| formula | symmetry | case | functional | result |
|---|---|---|---|---|
| NiAs₂O₄ | No. 135 | neutral Ni vacancy (V_Ni), μ_Ni at the Ni-rich limit | r2SCAN+U | defect formation energy 4.78 eV |
| Au₅Ag | No. 12 | (010) surface plane | r2SCAN meta-GGA | surface energy 1.03 J/m2 |